compound, space group, case, method, remark, surface formation energy [J/m^2]
Sc5SnBi4, I4/m, "(100) surface, 9.4 Å film", HSE06 hybrid DFT, doubtful: it includes the strain energy of another functional's geometry, 0.82
Mg2Si, Pnma, "(010) surface, 10.4 Å film", HSE06 hybrid DFT, doubtful: it includes the strain energy of another functional's geometry, 0.98
TaTcIrAl(110), F-43m, 6.5 Å film, r2SCAN meta-GGA, -, 2.88
CoCuInBi(010), Pmc21, 16.4 Å film, HSE06 hybrid DFT, doubtful: it includes the strain energy of another functional's geometry, 0.38
Na2Li2SrP2(11-20), R-3m, 11.1 Å film, HSE12s, doubtful: it includes the strain energy of another functional's geometry, 0.71
MgCu4P2(001), P42/mnm, 9.3 Å film, GGA-PBEsol, -, 1.11
CaPd2GaGe, P4/nmm, "(100) surface, 8.3 Å film", GGA-PBEsol, -, 1.14
orthorhombic Ti3Sn(110), -, 10.0 Å film, HSE06 hybrid DFT, doubtful: it includes the strain energy of another functional's geometry, 1.64
Zr8Au(100), I4/mmm, 14.3 Å film, BEEF-vdW, doubtful: it includes the strain energy of another functional's geometry, 1.87
MgLaPt2Al2, P-3m1, "(11-20) surface, 8.8 Å film", GGA-PBEsol, -, 1.33
Ag5Cu3(100), I4mm, 5.9 Å film, EAM (force field), -, 1.01
Fe2Co3Ni2(100), C2/m, 11.5 Å film, HSE06 hybrid DFT, doubtful: it includes the strain energy of another functional's geometry, 2.14